[GGA-PBE] (110)-oriented chalcopyrite LiInTe2 surface, 4.6 Å thick: surface energy σ = 0.19 J/m²
[GGA-PBEsol] (001)-oriented CrB-type ScSi surface, 9.1 Å thick: mean NN distance = 2.560 angstrom, separation of the film's two opposite outermost atomic planes = 7.532 angstrom, separation of the closest pair of atoms = 2.362 angstrom
[MACE-MPA-0 (machine-learned potential)] (100)-oriented tetragonal HfNi2Si2 surface (I4/mmm, #139), 3.7 Å thick: surface energy σ = 2.05 J/m²
[GGA-PBE] orthorhombic ScB2 (Cmmm, #65): near-Fermi-level density of states (DOS, window half-width ≈ 0.4 eV) = 0.291 states/eV per atom
[RPBE] monoclinic HfZrTi2Ge4Si4 (C2, #5) (remark: doubtful: it includes the strain energy of another functional's geometry): heat of formation = -0.39 eV per atom
[MACE-MPA-0 (machine-learned potential)] monoclinic Mg2ZnCdW4O16 (C2, #5): arithmetic mean of the Voigt and Reuss shear moduli = 51.99 GPa, Young's modulus (Voigt–Reuss–Hill average) = 136.5 GPa, ω_max(Γ) of the simulation cell = 851.8 cm^-1, energy of mixing ΔE_mix (reference states: MgZnW2O8 and MgCdW2O8, both in space group P2) = 4.709 meV/atom, ν (Hill average) = 0.313, longitudinal sound velocity vl (polycrystalline) = 5.218 km/s
[revTPSS] rhombohedral HfSiC2 (R3m, #160), substitutional B impurity at the Si site (B_Si), 1/7 substitution: total spin moment ms of the cell = 0.970 μ_B, largest single-site spin moment (m_max) = 0.128 μ_B
[GGA-PBE] Al2PAs (P-4m2), neutral Al-on-As antisite, 32-atom cell, from the pure elements (remark: doubtful: it includes the strain energy of another functional's geometry): energy of formation = 3.88 eV